{"compound": "LiMgGa2Ge2", "space_group": "P3m1, trigonal", "system": "applied [0001]–[1-100] shear of +2.25%", "method": "AM05", "density of states within about 0.2 eV of the Fermi level [states/eV per atom]": 0.290, "energy relative to the unstrained cell [meV/atom]": 0.842, "shear stress [GPa]": 0.662}
{"compound": "Sr2CrFeO5", "space_group": "Fmm2", "method": "PBE+U", "largest spin moment on one atom [μB]": 4.190}
{"compound": "zinc-blende Si0.5Ge0.5", "system": "ε_[111] = -1%, uniaxial", "method": "optB86b-vdW", "remark": "doubtful: the k-points may have missed a band edge, or a crossing of bands", "electron effective mass [electron masses]": 0.28}
{"compound": "Mg2Pb", "space_group": "Fm-3m", "system": "+3% uniaxial strain along [001]", "method": "EAM (force field)", "energy relative to the unstrained cell [meV/atom]": -0.509, "uniaxial stress, positive in tension [GPa]": -0.201}
{"compound": "ordered Rb0.5K0.5Cl", "space_group": "P4/mmm, tetragonal", "system": "ε_[100] = +1.5%, uniaxial", "method": "DFT-PBE", "volume [Å³ per atom]": 35.4}
{"compound": "NbW2ReS8", "space_group": "Pmm2, orthorhombic", "method": "r2SCAN+D3(BJ)", "density of states within about 0.4 eV of the Fermi level [states/eV per atom]": 0.333}
{"compound": "BSbO4", "space_group": "I-4", "method": "SevenNet-0+D3(BJ) (machine-learned potential)", "remark": "without LO-TO splitting", "highest zone-center phonon [cm⁻¹]": 870}
{"compound": "Cd3Cu4O7", "space_group": "Imm2, orthorhombic", "method": "DFT (r2SCAN)", "density of states within about 0.4 eV of the Fermi level [states/eV per atom]": 0.189, "spin polarisation near the Fermi level [%]": -19.38, "largest spin moment on one atom [μB]": 0.553}